DFT results

With HSE06, we obtain for the (110) surface of AgRhTi4 [P4/mmm] (8.5 Å film) a computed band gap Eg of 0.0 eV. With AM05, we obtain for AgKC2 [P4/mmm] a computed band gap Eg of 2.4 eV. With HSE06, we obtain for the (010) surface of HfVO4 [P2/c] (10.2 Å film) a computed band gap Eg of 2.1 eV. With evGW0@PBEsol, we obtain for delafossite CuLaO2 [R-3m] a computed band gap Eg of 3.8 eV. Calculations on the (11-20) surface of Ga2PSb [P3m1] (10.2 Å film) with HSE12+SOC yield a computed band gap Eg of 1.5 eV. Calculations on the (10-10) surface of Co3RuNb2 [P6_3/mmc] (4.1 Å film) with PBEsol yield a computed band gap Eg of 0.0 eV. With LDA, we obtain for the (101) surface of Ga5YLa4 [P4/mmm] (10.8 Å film) a computed band gap Eg of 0.0 eV. With LDA, we obtain for Al3InP2Sb2 [P3m1] a computed band gap Eg of 0.2 eV. With HISS+SOC, we obtain for the (100) surface of PbB2Se4 [I422] (3.7 Å film) a computed band gap Eg of 1.2 eV. With HSE06, we obtain for In2Au3Pd2Ni2 [Cm] a computed band gap Eg of 0.0 eV. With rev-vdW-DF2, we obtain for a two-dimensional (2D) nanosheet of Sn2Te3 [Pnma] (1 layer) a computed band gap Eg of 0.0 eV. Calculations on the (001) surface of AuSr2 [Pnnm] (11.2 Å film) with BLYP yield a computed band gap Eg of 0.0 eV.